Calculated properties

compound & space group & system & method & remark & result \\
\hline
Al3NiRhIr & #156 & neutral Ni-site vacancy (VNi), supercell of 36 atoms & HSE06 hybrid DFT & - & density of states N(E) averaged over approximately E_F ± 0.4 eV 0.318 states/eV per atom \\
AlTi4GeC2 & #187 & neutral Ge-site vacancy (VGe), supercell of 32 atoms & DFT (PBEsol) & - & density of states N(E) averaged over approximately E_F ± 0.4 eV 0.482 states/eV per atom \\
Sc4CNO2 & #139 & Bi incorporated on the Sc sublattice (BiSc) (next to 1 C, 1 N and 4 O), 1/16 substitution & DFT-LDA & - & density of states N(E) averaged over approximately E_F ± 0.4 eV 0.247 states/eV per atom \\
La5Ge2Sb & #69 & In incorporated on the Ge sublattice (InGe) (site 2 of 2), 1/8 substitution & HISS & - & density of states N(E) averaged over approximately E_F ± 0.4 eV 0.863 states/eV per atom \\
TiRh3Au5 & Imm2 & - & MS-PBEl & - & density of states N(E) averaged over approximately E_F ± 0.4 eV 0.751 states/eV per atom \\
CuAg2Co & #156 & Pd incorporated on the Cu sublattice (PdCu) (next to 3 Ag and 9 Cu), 11.1% Pd substitution & r2SCAN meta-GGA & doubtful: the cells may differ in a second way, such as a distortion that only some of them made, so their differences needn't come from the stated change & density of states N(E) averaged over approximately E_F ± 0.4 eV 0.451 states/eV per atom; spin polarization ratio near the Fermi energy -40.33 % \\
Al4Cu2NiRh & #38 & neutral Al-site vacancy (VAl) (site 2 of 2), supercell of 32 atoms & DFT-LDA & - & density of states N(E) averaged over approximately E_F ± 0.4 eV 0.332 states/eV per atom \\
Cr3Si & Pm-3n & As substituting for Cr, 1 in 24 & r2SCAN meta-GGA & - & density of states N(E) averaged over approximately E_F ± 0.4 eV 0.689 states/eV per atom \\
Zn6InGa8 & R-3 & - & r2SCAN meta-GGA & - & density of states N(E) averaged over approximately E_F ± 0.4 eV 0.311 states/eV per atom \\
ZrNi2Si2 & I4/mmm & Mg substituting for Ni, 1 in 10 & r2SCAN meta-GGA & - & density of states N(E) averaged over approximately E_F ± 0.4 eV 0.473 states/eV per atom \\
MgSc5Ni6 & Immm & - & optPBE-vdW & - & density of states N(E) averaged over approximately E_F ± 0.4 eV 0.657 states/eV per atom \\
InTa3 & #223 & - & r2SCAN+rVV10 & - & density of states N(E) averaged over approximately E_F ± 0.4 eV 1.150 states/eV per atom \\